Relaxed structures from a DFT study of the ligand transfer F* + Sn(CH3)4 → CH3* + SnF(CH3)3, which hands CH3 to a top Zn atom (originally bonded to 4 F and 1 O) on fluorinated wurtzite ZnO(10-10), with 11.9 F per nm²

They can include metastable forms and reference structures, such as a clean host or a free molecule. Learned potentials proposed many of the starting structures, and made any amorphous part.

A slab (C4F32H12O48SnZn64), relaxed in r2SCAN+rVV10 with the first 72 atoms held:
161
Lattice="12.232 0 0 -5.4269 10.9622 0 0 0 30" pbc="T T F"
F 7.604 2.604 6
F 3.189 5.344 6
F -1.225 8.085 6
F 6.592 10.825 6
F 5.708 0.108 6.566
F 1.293 2.848 6.566
F 9.11 5.589 6.566
F 4.696 8.329 6.566
Zn 0.763 1.065 7.164
Zn 8.58 3.806 7.164
Zn 4.166 6.546 7.164
Zn -0.249 9.287 7.164
Zn 6.806 1.475 7.353
Zn 2.391 4.216 7.353
Zn -2.023 6.957 7.353
Zn 5.794 9.697 7.353
O 2.419 0.333 7.753
O 10.237 3.073 7.753
O 5.822 5.814 7.753
O 1.407 8.554 7.753
F 8.484 0.379 7.923
F 4.069 3.119 7.923
F -0.345 5.86 7.923
F 7.472 8.6 7.923
O 11.643 0.29 8.563
Zn 10.093 1.431 8.645
O 7.228 3.031 8.563
Zn 5.678 4.171 8.645
O 2.813 5.771 8.563
Zn 1.264 6.912 8.645
O -1.601 8.512 8.563
Zn -3.151 9.652 8.645
Zn 3.641 1.34 8.679
Zn -0.774 4.081 8.679
Zn 7.043 6.822 8.679
Zn 2.629 9.562 8.679
F 5.519 0.695 8.988
F 1.105 3.436 8.988
F 8.922 6.176 8.988
F 4.507 8.917 8.988
Zn 12.2 0.006 10.413
Zn 7.785 2.747 10.413
Zn 3.371 5.487 10.413
Zn -1.044 8.228 10.413
O 9.46 1.704 10.505
O 5.045 4.444 10.505
O 0.63 7.185 10.505
O -3.784 9.925 10.505
O 3.331 1.725 10.573
O -1.083 4.466 10.573
O 6.734 7.206 10.573
O 2.319 9.947 10.573
Zn 6.114 0.017 10.766
Zn 1.699 2.757 10.766
Zn -2.716 5.498 10.766
Zn 5.102 8.238 10.766
Zn 9.171 0.023 11.44
Zn 10.832 2.724 11.447
Zn 4.756 2.763 11.44
Zn 0.342 5.504 11.44
Zn 6.417 5.465 11.447
Zn -4.073 8.244 11.44
Zn 2.002 8.205 11.447
Zn -2.412 10.946 11.447
O 0.27 1.677 11.48
O 6.446 1.766 11.519
O 8.087 4.417 11.48
O 2.031 4.507 11.519
O -2.384 7.247 11.519
O 3.673 7.158 11.48
O -0.742 9.898 11.48
O 5.433 9.988 11.519
O 2.484 0.292 13.347
O 8.664 0.388 13.308
Zn 0.796 1.318 13.342
O 10.295 3.034 13.342
O 4.256 3.134 13.308
Zn 8.609 4.065 13.348
O 5.889 5.775 13.346
O -0.164 5.871 13.308
Zn 4.207 6.81 13.344
O 1.469 8.516 13.342
O 7.655 8.609 13.311
Zn -0.215 9.547 13.347
Zn 6.986 1.409 13.376
Zn 2.575 4.153 13.374
Zn -1.841 6.89 13.374
Zn 5.975 9.627 13.374
Zn 3.916 1.382 14.046
Zn -0.502 4.118 14.048
Zn 7.32 6.859 14.056
Zn 2.902 9.598 14.05
O 5.549 0.34 14.211
O 1.134 3.077 14.186
O 8.956 5.819 14.209
O 4.54 8.563 14.217
O 11.679 0.327 14.337
O 7.258 3.074 14.341
O 2.857 5.82 14.33
O -1.569 8.556 14.337
Zn 10.003 1.365 14.419
Zn 5.581 4.11 14.433
Zn 1.174 6.844 14.421
Zn -3.246 9.588 14.428
F 3.326 2.089 15.817
F -1.085 4.783 15.836
F 6.72 7.529 15.84
F 2.306 10.266 15.832
Zn 1.435 2.704 16.079
Zn 9.269 5.433 16.099
Zn 4.836 8.191 16.112
Zn 0.423 10.924 16.105
Zn 0.078 0.051 16.192
Zn 7.903 2.787 16.191
Zn 3.483 5.553 16.191
Zn -0.927 8.272 16.185
O 9.449 1.644 16.266
O 5.029 4.407 16.289
O 0.619 7.135 16.266
O -3.805 9.865 16.283
F 1.829 4.512 16.779
F 6.275 1.736 16.874
F -2.543 7.208 16.877
F 5.27 9.961 16.899
O 0.223 1.718 17.039
O 8.065 4.439 17.062
O 3.625 7.2 17.075
O -0.772 9.918 17.068
Zn 9.018 0.098 17.47
Zn 4.605 2.837 17.476
Zn 0.202 5.578 17.481
Zn 8.017 8.291 17.47
Zn 10.806 2.423 17.676
Zn 6.406 5.155 17.655
Zn 1.962 7.924 17.657
Zn -2.436 10.613 17.666
F 3.497 1.45 18.22
F -0.885 4.205 18.275
F 6.918 6.933 18.27
F 2.498 9.7 18.267
F 9.785 1.251 18.828
F 5.514 3.886 18.828
F 0.968 6.74 18.829
F -3.356 9.37 18.833
H 2.061 3.495 18.949
H 0.654 0.832 19.305
C 2.342 3.799 19.96
H 3.364 4.181 19.956
H 1.668 4.593 20.281
C 0.52 0.909 20.387
H -0.427 1.416 20.58
H -1.614 10.908 20.63
H 4.78 1.431 20.722
H -4.954 10.867 20.807
C 3.97 0.87 21.188
Sn 2.16 2.042 21.204
H 4.26 0.612 22.206
C 1.706 2.647 23.221
H 0.809 3.266 23.238
H 2.535 3.221 23.635
H 1.54 1.772 23.848

A slab (C4F32H12O48SnZn64), relaxed in r2SCAN+rVV10 with the first 72 atoms held:
161
Lattice="12.232 0 0 -5.4269 10.9622 0 0 0 30" pbc="T T F"
F 7.604 2.604 6
F 3.189 5.344 6
F -1.225 8.085 6
F 6.592 10.825 6
F 5.708 0.108 6.566
F 1.293 2.848 6.566
F 9.11 5.589 6.566
F 4.696 8.329 6.566
Zn 0.763 1.065 7.164
Zn 8.58 3.806 7.164
Zn 4.166 6.546 7.164
Zn -0.249 9.287 7.164
Zn 6.806 1.475 7.353
Zn 2.391 4.216 7.353
Zn -2.023 6.957 7.353
Zn 5.794 9.697 7.353
O 2.419 0.333 7.753
O 10.237 3.073 7.753
O 5.822 5.814 7.753
O 1.407 8.554 7.753
F 8.484 0.379 7.923
F 4.069 3.119 7.923
F -0.345 5.86 7.923
F 7.472 8.6 7.923
O 11.643 0.29 8.563
Zn 10.093 1.431 8.645
O 7.228 3.031 8.563
Zn 5.678 4.171 8.645
O 2.813 5.771 8.563
Zn 1.264 6.912 8.645
O -1.601 8.512 8.563
Zn -3.151 9.652 8.645
Zn 3.641 1.34 8.679
Zn -0.774 4.081 8.679
Zn 7.043 6.822 8.679
Zn 2.629 9.562 8.679
F 5.519 0.695 8.988
F 1.105 3.436 8.988
F 8.922 6.176 8.988
F 4.507 8.917 8.988
Zn 12.2 0.006 10.413
Zn 7.785 2.747 10.413
Zn 3.371 5.487 10.413
Zn -1.044 8.228 10.413
O 9.46 1.704 10.505
O 5.045 4.444 10.505
O 0.63 7.185 10.505
O -3.784 9.925 10.505
O 3.331 1.725 10.573
O -1.083 4.466 10.573
O 6.734 7.206 10.573
O 2.319 9.947 10.573
Zn 6.114 0.017 10.766
Zn 1.699 2.757 10.766
Zn -2.716 5.498 10.766
Zn 5.102 8.238 10.766
Zn 9.171 0.023 11.44
Zn 10.832 2.724 11.447
Zn 4.756 2.763 11.44
Zn 0.342 5.504 11.44
Zn 6.417 5.465 11.447
Zn -4.073 8.244 11.44
Zn 2.002 8.205 11.447
Zn -2.412 10.946 11.447
O 0.27 1.677 11.48
O 6.446 1.766 11.519
O 8.087 4.417 11.48
O 2.031 4.507 11.519
O -2.384 7.247 11.519
O 3.673 7.158 11.48
O -0.742 9.898 11.48
O 5.433 9.988 11.519
O 2.488 0.292 13.346
O 8.663 0.392 13.307
Zn 0.797 1.313 13.341
O 10.297 3.035 13.342
O 4.256 3.128 13.317
Zn 8.608 4.061 13.347
O -0.158 5.868 13.309
Zn 4.213 6.81 13.341
O 1.469 8.521 13.339
O 7.649 8.611 13.308
Zn -0.214 9.556 13.349
Zn 6.981 1.411 13.379
Zn 2.575 4.146 13.375
O 5.887 5.763 13.35
Zn -1.833 6.889 13.368
Zn 5.972 9.632 13.377
Zn -0.489 4.111 14.04
Zn 7.316 6.858 14.045
Zn 3.91 1.383 14.074
Zn 2.903 9.601 14.051
O 5.548 0.342 14.22
O 1.139 3.064 14.191
O 8.956 5.824 14.191
O 4.54 8.562 14.215
O 11.679 0.33 14.344
O 7.257 3.076 14.343
O 2.863 5.818 14.32
O -1.573 8.557 14.323
Zn 10 1.366 14.418
Zn 1.185 6.846 14.412
Zn -3.249 9.589 14.421
Zn 5.576 4.104 14.456
F -1.091 4.782 15.822
F 6.723 7.515 15.835
F 2.316 10.273 15.83
F 3.319 2.057 15.858
Zn 1.433 2.684 16.09
Zn 9.263 5.447 16.075
Zn 4.84 8.179 16.109
Zn 0.43 10.935 16.119
Zn 0.082 0.053 16.201
Zn 7.895 2.787 16.197
Zn 3.481 5.535 16.179
Zn -0.929 8.276 16.164
O 9.45 1.649 16.268
O 5.025 4.393 16.321
O 0.622 7.15 16.252
O -3.8 9.864 16.276
F 1.773 4.534 16.687
F 6.281 1.742 16.88
F -2.54 7.212 16.871
F 5.274 9.949 16.892
O 0.236 1.704 17.076
O 8.086 4.444 17.051
O 3.624 7.185 17.064
O -0.756 9.903 17.066
Zn 0.172 5.583 17.425
Zn 9.03 0.093 17.472
Zn 8.018 8.298 17.468
Zn 10.801 2.434 17.647
Zn 4.609 2.853 17.571
Zn 1.967 7.924 17.65
Zn 6.432 5.163 17.654
Zn -2.422 10.604 17.656
F 3.603 1.379 18.278
F -0.883 4.207 18.264
F 6.914 6.948 18.271
F 2.487 9.705 18.257
F 9.851 1.215 18.82
H 3.188 4.637 18.755
F 0.976 6.7 18.799
F -3.375 9.389 18.828
F 5.667 3.857 18.854
H 1.757 3.651 19.205
C 2.703 4.067 19.554
H 3.853 7.233 19.707
H 3.351 3.262 19.894
H 2.619 8.133 20.619
C 3.355 7.33 20.676
H -0.258 5.035 20.921
Sn 2.41 5.464 21.197
H 4.106 7.6 21.417
H -0.002 6.696 21.468
C 0.308 5.662 21.61
H 4.487 4.445 22.639
H 0.089 5.355 22.632
C 3.439 4.612 22.888
H 2.99 3.659 23.167
H 3.385 5.286 23.743

A slab (C4F32H12O48SnZn64), relaxed in r2SCAN+rVV10 with the first 72 atoms held:
161
Lattice="12.232 0 0 -5.4269 10.9622 0 0 0 30" pbc="T T F"
F 7.604 2.604 6
F 3.189 5.344 6
F -1.225 8.085 6
F 6.592 10.825 6
F 5.708 0.108 6.566
F 1.293 2.848 6.566
F 9.11 5.589 6.566
F 4.696 8.329 6.566
Zn 0.763 1.065 7.164
Zn 8.58 3.806 7.164
Zn 4.166 6.546 7.164
Zn -0.249 9.287 7.164
Zn 6.806 1.475 7.353
Zn 2.391 4.216 7.353
Zn -2.023 6.957 7.353
Zn 5.794 9.697 7.353
O 2.419 0.333 7.753
O 10.237 3.073 7.753
O 5.822 5.814 7.753
O 1.407 8.554 7.753
F 8.484 0.379 7.923
F 4.069 3.119 7.923
F -0.345 5.86 7.923
F 7.472 8.6 7.923
O 11.643 0.29 8.563
Zn 10.093 1.431 8.645
O 7.228 3.031 8.563
Zn 5.678 4.171 8.645
O 2.813 5.771 8.563
Zn 1.264 6.912 8.645
O -1.601 8.512 8.563
Zn -3.151 9.652 8.645
Zn 3.641 1.34 8.679
Zn -0.774 4.081 8.679
Zn 7.043 6.822 8.679
Zn 2.629 9.562 8.679
F 5.519 0.695 8.988
F 1.105 3.436 8.988
F 8.922 6.176 8.988
F 4.507 8.917 8.988
Zn 12.2 0.006 10.413
Zn 7.785 2.747 10.413
Zn 3.371 5.487 10.413
Zn -1.044 8.228 10.413
O 9.46 1.704 10.505
O 5.045 4.444 10.505
O 0.63 7.185 10.505
O -3.784 9.925 10.505
O 3.331 1.725 10.573
O -1.083 4.466 10.573
O 6.734 7.206 10.573
O 2.319 9.947 10.573
Zn 6.114 0.017 10.766
Zn 1.699 2.757 10.766
Zn -2.716 5.498 10.766
Zn 5.102 8.238 10.766
Zn 9.171 0.023 11.44
Zn 10.832 2.724 11.447
Zn 4.756 2.763 11.44
Zn 0.342 5.504 11.44
Zn 6.417 5.465 11.447
Zn -4.073 8.244 11.44
Zn 2.002 8.205 11.447
Zn -2.412 10.946 11.447
O 0.27 1.677 11.48
O 6.446 1.766 11.519
O 8.087 4.417 11.48
O 2.031 4.507 11.519
O -2.384 7.247 11.519
O 3.673 7.158 11.48
O -0.742 9.898 11.48
O 5.433 9.988 11.519
O 2.489 0.293 13.347
O 8.661 0.391 13.308
Zn 0.797 1.311 13.339
O 10.296 3.033 13.343
O 4.259 3.128 13.32
Zn 8.606 4.06 13.347
O -0.156 5.869 13.308
Zn 4.212 6.809 13.344
O 1.47 8.517 13.339
O 7.649 8.609 13.308
Zn -0.212 9.553 13.347
Zn 6.98 1.412 13.38
Zn 2.582 4.154 13.373
O 5.888 5.763 13.352
Zn -1.831 6.888 13.366
Zn 5.971 9.628 13.375
Zn -0.494 4.113 14.039
Zn 7.317 6.857 14.049
Zn 3.91 1.384 14.077
Zn 2.902 9.6 14.05
O 5.547 0.34 14.218
O 1.139 3.07 14.174
O 8.958 5.823 14.188
O 4.54 8.562 14.215
O 11.682 0.326 14.34
O 7.256 3.076 14.345
O 2.871 5.815 14.334
O -1.574 8.557 14.319
Zn 10.004 1.362 14.418
Zn 1.19 6.841 14.414
Zn -3.249 9.588 14.418
Zn 5.574 4.106 14.461
F -1.081 4.783 15.825
F 6.718 7.516 15.837
F 2.31 10.25 15.836
F 3.317 2.056 15.865
Zn 1.429 2.696 16.065
Zn 9.274 5.442 16.069
Zn 4.832 8.18 16.111
Zn 0.423 10.925 16.115
Zn 0.089 0.041 16.194
Zn 7.902 2.779 16.196
Zn 3.482 5.54 16.21
O 0.614 7.146 16.248
Zn -0.939 8.268 16.16
O 9.453 1.636 16.268
O 5.027 4.395 16.33
O -3.792 9.857 16.276
F 1.773 4.537 16.694
F 6.287 1.731 16.862
F -2.543 7.207 16.874
F 5.279 9.949 16.894
O 0.237 1.705 17.047
O 8.104 4.435 17.049
O 3.608 7.203 17.068
O -0.75 9.888 17.072
Zn 0.181 5.592 17.448
Zn 9.027 0.088 17.471
Zn 8.013 8.293 17.467
Zn 4.623 2.843 17.567
Zn 1.941 7.944 17.627
Zn 10.807 2.415 17.653
Zn 6.448 5.15 17.651
Zn -2.415 10.591 17.666
F 3.633 1.358 18.288
F -0.851 4.184 18.261
F 6.923 6.932 18.272
F 2.5 9.701 18.274
H 2.427 3.39 18.678
F 9.826 1.224 18.825
F 5.735 3.801 18.836
F 0.963 6.739 18.808
F -3.395 9.395 18.832
H 0.681 1.304 19.433
H 2.613 5.043 19.355
C 2.697 3.976 19.56
H 3.708 3.739 19.888
C 0.521 1.43 20.506
H -0.548 1.364 20.709
H -1.003 4.684 20.704
H 1.029 0.619 21.027
Sn 1.325 3.331 21.123
H 0.212 5.803 21.343
C -0.209 4.803 21.439
H -0.627 4.684 22.439
H 3.322 2.393 22.719
C 2.505 3.09 22.907
H 2.924 4.048 23.215
H 1.89 2.699 23.718

A slab (CF31H3O48Zn64), relaxed in r2SCAN+rVV10 with the first 72 atoms held:
147
Lattice="12.232 0 0 -5.4269 10.9622 0 0 0 30" pbc="T T F"
F 7.604 2.604 6
F 3.189 5.344 6
F -1.225 8.085 6
F 6.592 10.825 6
F 5.708 0.108 6.566
F 1.293 2.848 6.566
F 9.11 5.589 6.566
F 4.696 8.329 6.566
Zn 0.763 1.065 7.164
Zn 8.58 3.806 7.164
Zn 4.166 6.546 7.164
Zn -0.249 9.287 7.164
Zn 6.806 1.475 7.353
Zn 2.391 4.216 7.353
Zn -2.023 6.957 7.353
Zn 5.794 9.697 7.353
O 2.419 0.333 7.753
O 10.237 3.073 7.753
O 5.822 5.814 7.753
O 1.407 8.554 7.753
F 8.484 0.379 7.923
F 4.069 3.119 7.923
F -0.345 5.86 7.923
F 7.472 8.6 7.923
O 11.643 0.29 8.563
Zn 10.093 1.431 8.645
O 7.228 3.031 8.563
Zn 5.678 4.171 8.645
O 2.813 5.771 8.563
Zn 1.264 6.912 8.645
O -1.601 8.512 8.563
Zn -3.151 9.652 8.645
Zn 3.641 1.34 8.679
Zn -0.774 4.081 8.679
Zn 7.043 6.822 8.679
Zn 2.629 9.562 8.679
F 5.519 0.695 8.988
F 1.105 3.436 8.988
F 8.922 6.176 8.988
F 4.507 8.917 8.988
Zn 12.2 0.006 10.413
Zn 7.785 2.747 10.413
Zn 3.371 5.487 10.413
Zn -1.044 8.228 10.413
O 9.46 1.704 10.505
O 5.045 4.444 10.505
O 0.63 7.185 10.505
O -3.784 9.925 10.505
O 3.331 1.725 10.573
O -1.083 4.466 10.573
O 6.734 7.206 10.573
O 2.319 9.947 10.573
Zn 6.114 0.017 10.766
Zn 1.699 2.757 10.766
Zn -2.716 5.498 10.766
Zn 5.102 8.238 10.766
Zn 9.171 0.023 11.44
Zn 10.832 2.724 11.447
Zn 4.756 2.763 11.44
Zn 0.342 5.504 11.44
Zn 6.417 5.465 11.447
Zn -4.073 8.244 11.44
Zn 2.002 8.205 11.447
Zn -2.412 10.946 11.447
O 0.27 1.677 11.48
O 6.446 1.766 11.519
O 8.087 4.417 11.48
O 2.031 4.507 11.519
O -2.384 7.247 11.519
O 3.673 7.158 11.48
O -0.742 9.898 11.48
O 5.433 9.988 11.519
O 2.488 0.303 13.344
O 8.634 0.358 13.304
O 10.279 3.01 13.312
O 4.248 3.139 13.305
Zn 8.616 4.062 13.343
O -0.178 5.834 13.35
O 5.894 5.792 13.339
Zn 4.203 6.819 13.349
O 1.456 8.484 13.341
O 7.675 8.62 13.31
Zn -0.207 9.547 13.348
Zn 0.811 1.349 13.353
Zn 6.981 1.414 13.375
Zn 2.57 4.165 13.378
Zn -1.832 6.899 13.373
Zn 6 9.645 13.365
Zn 7.335 6.864 14.038
Zn 3.916 1.391 14.058
Zn -0.535 4.085 14.087
Zn 2.891 9.569 14.054
O 5.55 0.342 14.212
O 1.139 3.102 14.216
O 8.969 5.816 14.212
O 4.561 8.579 14.188
O 11.688 0.346 14.331
O 7.246 3.089 14.323
O 2.861 5.824 14.343
O -1.555 8.555 14.347
Zn 9.989 1.342 14.37
Zn 5.57 4.129 14.416
Zn -3.228 9.601 14.43
Zn 1.169 6.827 14.456
F 3.326 2.081 15.831
F 6.777 7.558 15.823
F -1.369 4.233 15.895
F 2.242 10.082 15.858
Zn 1.465 2.829 16.133
Zn 9.234 5.432 16.096
Zn 4.912 8.25 16.079
Zn 0.426 10.925 16.102
Zn 0.126 0.118 16.184
O 9.356 1.602 16.193
Zn 7.848 2.809 16.178
Zn 3.51 5.596 16.21
Zn -0.91 8.271 16.202
O 5.052 4.427 16.269
O 0.638 7.131 16.312
O -3.784 9.907 16.277
F -2.552 7.207 16.843
F 6.251 1.742 16.871
F 5.32 10.013 16.893
O 0.209 1.799 17.007
F 1.993 4.516 16.958
O 3.68 7.276 17.021
O 8.064 4.425 17.107
O -0.77 9.924 17.073
Zn 10.735 2.513 17.407
Zn 9.08 0.158 17.501
Zn 4.584 2.863 17.459
Zn 8.032 8.326 17.461
Zn 2.068 8.099 17.588
Zn 6.397 5.167 17.669
Zn -2.418 10.655 17.67
Zn 0.241 5.823 17.757
F 3.497 1.486 18.259
H -1.864 4.361 18.333
F 6.946 6.948 18.251
F 2.577 9.833 18.336
C -0.834 4.505 18.71
F 9.878 1.398 18.755
H -0.253 3.573 18.779
F 5.405 3.965 18.823
F -3.369 9.417 18.823
F 1.177 7.084 18.924
H -0.986 4.808 19.749

A slab (C4F32H12O48SnZn64), relaxed in r2SCAN+rVV10 with the first 72 atoms held:
161
Lattice="12.232 0 0 -5.4269 10.9622 0 0 0 30" pbc="T T F"
F 7.604 2.604 6
F 3.189 5.344 6
F -1.225 8.085 6
F 6.592 10.825 6
F 5.708 0.108 6.566
F 1.293 2.848 6.566
F 9.11 5.589 6.566
F 4.696 8.329 6.566
Zn 0.763 1.065 7.164
Zn 8.58 3.806 7.164
Zn 4.166 6.546 7.164
Zn -0.249 9.287 7.164
Zn 6.806 1.475 7.353
Zn 2.391 4.216 7.353
Zn -2.023 6.957 7.353
Zn 5.794 9.697 7.353
O 2.419 0.333 7.753
O 10.237 3.073 7.753
O 5.822 5.814 7.753
O 1.407 8.554 7.753
F 8.484 0.379 7.923
F 4.069 3.119 7.923
F -0.345 5.86 7.923
F 7.472 8.6 7.923
O 11.643 0.29 8.563
Zn 10.093 1.431 8.645
O 7.228 3.031 8.563
Zn 5.678 4.171 8.645
O 2.813 5.771 8.563
Zn 1.264 6.912 8.645
O -1.601 8.512 8.563
Zn -3.151 9.652 8.645
Zn 3.641 1.34 8.679
Zn -0.774 4.081 8.679
Zn 7.043 6.822 8.679
Zn 2.629 9.562 8.679
F 5.519 0.695 8.988
F 1.105 3.436 8.988
F 8.922 6.176 8.988
F 4.507 8.917 8.988
Zn 12.2 0.006 10.413
Zn 7.785 2.747 10.413
Zn 3.371 5.487 10.413
Zn -1.044 8.228 10.413
O 9.46 1.704 10.505
O 5.045 4.444 10.505
O 0.63 7.185 10.505
O -3.784 9.925 10.505
O 3.331 1.725 10.573
O -1.083 4.466 10.573
O 6.734 7.206 10.573
O 2.319 9.947 10.573
Zn 6.114 0.017 10.766
Zn 1.699 2.757 10.766
Zn -2.716 5.498 10.766
Zn 5.102 8.238 10.766
Zn 9.171 0.023 11.44
Zn 10.832 2.724 11.447
Zn 4.756 2.763 11.44
Zn 0.342 5.504 11.44
Zn 6.417 5.465 11.447
Zn -4.073 8.244 11.44
Zn 2.002 8.205 11.447
Zn -2.412 10.946 11.447
O 0.27 1.677 11.48
O 6.446 1.766 11.519
O 8.087 4.417 11.48
O 2.031 4.507 11.519
O -2.384 7.247 11.519
O 3.673 7.158 11.48
O -0.742 9.898 11.48
O 5.433 9.988 11.519
O 2.5 0.301 13.35
O 8.628 0.363 13.305
Zn 0.809 1.32 13.339
O 10.28 3.008 13.311
O 4.252 3.138 13.318
Zn 8.612 4.053 13.34
O 5.903 5.786 13.345
Zn 4.217 6.817 13.344
O 1.456 8.491 13.347
O 7.666 8.618 13.31
Zn -0.203 9.561 13.349
Zn 6.966 1.415 13.38
Zn 2.572 4.17 13.383
O -0.158 5.836 13.355
Zn -1.812 6.894 13.359
Zn 5.992 9.642 13.367
Zn 7.348 6.856 14.032
Zn 3.898 1.409 14.102
Zn -0.507 4.073 14.058
Zn 2.886 9.576 14.058
O 5.535 0.35 14.232
O 1.148 3.063 14.178
O 8.984 5.815 14.186
O 4.555 8.581 14.19
O 11.686 0.339 14.343
O 7.242 3.089 14.328
O 2.887 5.83 14.337
O -1.565 8.56 14.323
Zn 9.988 1.344 14.367
Zn 5.564 4.132 14.441
Zn -3.235 9.6 14.417
Zn 1.193 6.821 14.467
F 6.777 7.531 15.827
F 3.304 2.099 15.895
F -1.316 4.225 15.864
F 2.26 10.123 15.874
Zn 1.421 2.795 16.108
Zn 9.299 5.417 16.052
Zn 4.901 8.21 16.066
Zn 0.413 10.949 16.125
Zn 0.121 0.098 16.192
O 9.364 1.59 16.197
Zn 7.845 2.794 16.18
Zn 3.463 5.541 16.245
Zn -0.93 8.288 16.161
O 5.057 4.441 16.304
O 0.635 7.193 16.314
O -3.775 9.897 16.276
F 1.671 4.67 16.554
F -2.546 7.202 16.823
F 6.25 1.757 16.876
F 5.318 9.977 16.891
O 3.682 7.24 17.028
O 0.217 1.766 17.053
O 8.126 4.424 17.068
O -0.74 9.896 17.093
Zn 10.724 2.46 17.425
Zn 8.039 8.311 17.437
Zn 9.057 0.111 17.466
Zn 4.558 2.907 17.571
Zn 6.457 5.177 17.592
Zn 2.048 8.074 17.551
Zn 0.219 5.802 17.688
Zn -2.402 10.613 17.668
H -1.92 4.365 18.223
F 3.648 1.347 18.334
F 6.971 6.939 18.262
F 2.581 9.774 18.349
F 3.132 4.032 18.556
H -0.308 3.61 18.729
C -0.915 4.528 18.651
F 9.861 1.322 18.761
F -3.374 9.387 18.828
F 5.74 3.88 18.857
F 1.344 6.888 18.901
H 4.35 6.718 19.265
H -1.115 4.814 19.685
C 4.456 6.408 20.307
Sn 3.498 4.523 20.519
H 4.306 1.974 20.629
H 5.511 6.345 20.565
H 0.971 5.446 20.776
H 3.955 7.144 20.935
H 0.969 3.67 20.993
C 1.485 4.6 21.226
C 4.502 2.812 21.299
H 5.573 2.991 21.346
H 4.108 2.577 22.288
H 1.505 4.723 22.31

A slab (C4F32H12O48SnZn64), relaxed in r2SCAN+rVV10 with the first 72 atoms held:
161
Lattice="12.232 0 0 -5.4269 10.9622 0 0 0 30" pbc="T T F"
F 7.604 2.604 6
F 3.189 5.344 6
F -1.225 8.085 6
F 6.592 10.825 6
F 5.708 0.108 6.566
F 1.293 2.848 6.566
F 9.11 5.589 6.566
F 4.696 8.329 6.566
Zn 0.763 1.065 7.164
Zn 8.58 3.806 7.164
Zn 4.166 6.546 7.164
Zn -0.249 9.287 7.164
Zn 6.806 1.475 7.353
Zn 2.391 4.216 7.353
Zn -2.023 6.957 7.353
Zn 5.794 9.697 7.353
O 2.419 0.333 7.753
O 10.237 3.073 7.753
O 5.822 5.814 7.753
O 1.407 8.554 7.753
F 8.484 0.379 7.923
F 4.069 3.119 7.923
F -0.345 5.86 7.923
F 7.472 8.6 7.923
O 11.643 0.29 8.563
Zn 10.093 1.431 8.645
O 7.228 3.031 8.563
Zn 5.678 4.171 8.645
O 2.813 5.771 8.563
Zn 1.264 6.912 8.645
O -1.601 8.512 8.563
Zn -3.151 9.652 8.645
Zn 3.641 1.34 8.679
Zn -0.774 4.081 8.679
Zn 7.043 6.822 8.679
Zn 2.629 9.562 8.679
F 5.519 0.695 8.988
F 1.105 3.436 8.988
F 8.922 6.176 8.988
F 4.507 8.917 8.988
Zn 12.2 0.006 10.413
Zn 7.785 2.747 10.413
Zn 3.371 5.487 10.413
Zn -1.044 8.228 10.413
O 9.46 1.704 10.505
O 5.045 4.444 10.505
O 0.63 7.185 10.505
O -3.784 9.925 10.505
O 3.331 1.725 10.573
O -1.083 4.466 10.573
O 6.734 7.206 10.573
O 2.319 9.947 10.573
Zn 6.114 0.017 10.766
Zn 1.699 2.757 10.766
Zn -2.716 5.498 10.766
Zn 5.102 8.238 10.766
Zn 9.171 0.023 11.44
Zn 10.832 2.724 11.447
Zn 4.756 2.763 11.44
Zn 0.342 5.504 11.44
Zn 6.417 5.465 11.447
Zn -4.073 8.244 11.44
Zn 2.002 8.205 11.447
Zn -2.412 10.946 11.447
O 0.27 1.677 11.48
O 6.446 1.766 11.519
O 8.087 4.417 11.48
O 2.031 4.507 11.519
O -2.384 7.247 11.519
O 3.673 7.158 11.48
O -0.742 9.898 11.48
O 5.433 9.988 11.519
O 8.623 0.361 13.303
Zn 0.814 1.332 13.343
O 10.282 3.011 13.314
O 4.252 3.132 13.323
Zn 8.61 4.052 13.341
O 5.905 5.783 13.347
Zn 4.227 6.827 13.341
O 1.455 8.491 13.34
O 7.667 8.616 13.31
Zn -0.204 9.56 13.348
O 2.499 0.303 13.352
Zn 6.963 1.416 13.382
Zn 2.577 4.173 13.379
O -0.163 5.827 13.356
Zn -1.814 6.888 13.358
Zn 5.995 9.643 13.365
Zn 7.347 6.857 14.036
Zn 3.9 1.405 14.11
Zn -0.507 4.069 14.075
Zn 2.886 9.573 14.058
O 5.537 0.345 14.234
O 1.157 3.074 14.19
O 8.983 5.812 14.194
O 4.559 8.586 14.193
O 11.689 0.341 14.335
O 7.235 3.092 14.326
O 2.895 5.835 14.323
O -1.571 8.558 14.313
Zn 9.988 1.338 14.357
Zn -3.236 9.6 14.416
Zn 5.557 4.133 14.451
Zn 1.199 6.818 14.451
F 6.773 7.545 15.826
F 3.316 2.056 15.926
F -1.336 4.208 15.893
F 2.254 10.089 15.874
Zn 1.465 2.833 16.122
Zn 9.275 5.419 16.063
Zn 4.9 8.237 16.078
Zn -0.927 8.265 16.142
Zn 0.421 10.935 16.126
Zn 0.137 0.108 16.179
O 9.354 1.593 16.182
Zn 7.831 2.793 16.18
Zn 3.487 5.587 16.228
O 5.039 4.437 16.315
O 0.645 7.189 16.287
O -3.773 9.892 16.281
F 1.723 4.695 16.586
F -2.555 7.202 16.823
F 6.245 1.747 16.867
F 5.335 10 16.899
O 0.214 1.796 17
O 3.664 7.277 17.026
O 8.12 4.414 17.084
O -0.719 9.861 17.087
Zn 10.725 2.512 17.361
Zn 8.021 8.3 17.44
Zn 9.087 0.15 17.487
Zn 2.045 8.133 17.544
Zn 4.556 2.887 17.587
Zn 6.446 5.156 17.627
Zn 0.233 5.851 17.692
Zn -2.383 10.559 17.662
H -1.88 4.424 18.343
F 6.949 6.931 18.262
F 3.723 1.253 18.374
F 2.593 9.835 18.354
F 2.962 3.686 18.599
F 9.907 1.394 18.743
H -0.273 3.612 18.701
C -0.84 4.557 18.688
F -3.383 9.367 18.835
F 5.72 3.848 18.851
F 1.214 7.066 18.902
H 0.883 1.449 19.104
H -0.941 4.836 19.739
C 1.093 1.504 20.174
H 1.462 0.538 20.516
Sn 2.583 2.992 20.499
H 1.754 5.567 20.511
H 0.169 1.752 20.697
H 4.636 1.291 20.911
H 5.244 2.964 20.909
C 4.451 2.306 21.256
C 1.914 4.849 21.315
H 0.98 4.702 21.857
H 2.667 5.243 21.997
H 4.408 2.324 22.346
